First-principles data

| formula | space group | system | functional | remark | effective mass of electrons [m₀] | lab value |
|---|---|---|---|---|---|---|
| Sn4Se7S | P3m1 | - | r2SCAN+D3(BJ) | - | 0.60 | - |
| SnGeSSe | R3m | - | GLLB-SC | - | 0.30 | - |
| SSb4Se3Te2 | Cm, no. 8 | - | r2SCAN+D4 | doubtful: the gap is so narrow that the bands may be inverted | 0.20 | - |
| C2HfSn | Cm, no. 8 | - | DFT (PBEsol) | doubtful | 0.57 | - |
| BN | Fmm2 | sheet, 2 layers | DFT-LDA | - | 0.43 | - |
| Te2S | C2 | - | PBE+D3 | doubtful | 0.19 | - |
| SeTeW | Pnnm, no. 58 | nanosheet, 2 layers | DFT-LDA | doubtful | 0.52 | - |
| Al5GaN6 | P31m, no. 157 | - | r2SCAN meta-GGA | - | 0.30 | - |
| Cl3I2Na5 | C2/m, no. 12 | - | DFT (PBE) | - | 0.35 | - |
| MgZnCd8Se10 | Pm | - | TPSS | - | 0.09 | - |
| matlockite-type FISr | - | nanosheet, 2 layers | PBE+D3 | - | 0.36 | - |
| C2KLaO6 | Pmn2_1, no. 31 | - | DFT (PBEsol) | - | 1.53 | - |
| CdGa2O4 (cadmium gallate) | R3m, no. 160 | - | DFT (PBEsol) | - | 0.20 | - |
| Hf2S6Sn | C2/m, no. 12 | nanosheet, 1 layer | optB88-vdW | - | 0.54 | - |
| AlN4ScY2 | P2/m, no. 10 | - | revPBE | doubtful | 0.22 | - |
| Cl8HfZr | P2, no. 3 | - | PBE+D3(BJ) | doubtful | 6.99 | - |
| BaCa2F8Sr | P2/m, no. 10 | - | PW91 | - | 0.55 | - |
| Cd4SSe2Te | P-42m, no. 111 | - | RPBE | - | 0.08 | - |
| CdCl8Zn3 | R-3m, no. 166 | - | LDA (VWN) | - | 0.34 | - |
| CsO8Rb2Ta | I-42m, no. 121 | - | DFT-LDA | - | 1.10 | - |
| HfS8Sn2Zr | C2/m, no. 12 | - | r2SCAN meta-GGA | - | 0.26 | - |
| Hf4O20S3Te | Pm, no. 6 | - | DFT-LDA | doubtful | 1.88 | - |
| quartz (silica) | P3_221, no. 154 | - | mBJ | - | 0.57 | SiO2 (amorphous): electron mass 0.5 m_e (film, tunnelling effective mass, thermally grown thin oxide, Fowler-Nordheim tunnelling) |
| AuI | P42/ncm | sheet, 2 layers | DFT-LDA | - | 0.72 | - |
| Cd3Se4Zn | I-42m, no. 121 | nanosheet, 2 layers | PBE+D3(BJ) | - | 0.23 | - |
| SSeW | R3m, no. 160 | nanosheet, 2 layers | RPBE | doubtful | 0.66 | - |
| Ge2S5SbSc | P3m1, no. 156 | - | rev-vdW-DF2 | - | 0.78 | - |
| ScInAlGaO6 | Cm | - | DFT (PBEsol) | - | 0.34 | - |
| MoSe2Te2W | Pm, no. 6 | - | GLLB-SC | doubtful | 0.56 | - |
| Al3GaIn2N6 | Cm, no. 8 | - | DFT (PBE) | - | 0.19 | - |
| Se5S | C2 | - | PBE+D3(BJ) | - | 0.15 | - |
| BiSbSeTe2 | R3m, no. 160 | - | GLLB-SC | doubtful: the gap is so narrow that the bands may be inverted | 0.16 | - |